First-principles data

- OH-terminated amorphous HfO2 (6.7 OH nm⁻²), trimethylgallium adsorbed on a full inhibitor layer of (dimethylamino)trimethylsilane (bound by SiMe3(NMe2) + H* → SiC3H9* + C2H7N; 2.5 per nm²), 1.19 nm² cell: ωB97M-V//r²SCAN+rVV10 (remark: not checked against measurements; one patch of a glass that a learned potential made) molecular E_ads, negative for exothermic adsorption -0.91 eV
- TiN(111) with a full monolayer of O at the next-layer N lattice sites and 1/3 ML H bonded to O, reaction O-[C6H11]* + Ru(EtCp)2 → O-Ru(EtCp)* + [C6H11]EtCp (Ru(EtCp)2 = bis(ethylcyclopentadienyl)ruthenium) at a full inhibitor layer of 3-hexyne (bound by hexyne + H* → C6H11*; 3.1 per nm²), less one molecule per cell,, 1.62 nm² cell: optB88-vdW//r²SCAN+rVV10 (remark: not checked against measurements; a surface atom is drawn up, over an unknown barrier; from a constrained structure, not a true saddle; other bonds change too) ΔE‡ relative to the separated reactants 4.48 eV, ETS − EIS, with the adsorbed state as initial state (IS) 5.23 eV
- amorphous SiO2 with 4.1 OH per nm², reaction C10H23Si* + H2 → C10H24Si + H* at a full inhibitor layer of (dimethylamino)dimethyl(octyl)silane (bound by SiMe2(nOct)(NMe2) + H* → SiC10H23* + C2H7N; 2.8 per nm²), 1.45 nm² cell: HSE06-D3(BJ)//r²SCAN+rVV10 (remark: r2SCAN+rVV10 missed its lab check on layers' densities and losses; crowded by its periodic images; one patch of a glass that a learned potential made; the reference surface relaxed to a lower form; the slab has a lower form) ETS − EIS, with the adsorbed state as initial state (IS) 2.46 eV, ΔE‡ relative to the separated reactants 2.43 eV
- clean (110) facet of W, reaction [C2H3O2]* + MoO2(acac)2 → acac* + [C2H3O2]MoO2(acac)* (MoO2(acac)2 = bis(acetylacetonato)dioxomolybdenum) at a full inhibitor layer of acetic acid (bound by AcOH → C2H3O2* + ½ H2; 7.4 per nm²), 1.48 nm² cell, gas at 10 Pa: transition-state theory on r²SCAN+rVV10 (remark: not checked against measurements; a surface atom is drawn up, over an unknown barrier; from a constrained structure, not a true saddle; with estimated vibrations) log10 of the attempt frequency for reaction from the adsorbed state in s⁻¹ at 250 °C 8.8, log10[k(250 °C)/s⁻¹] for the adsorbed precursor state reacting -56.8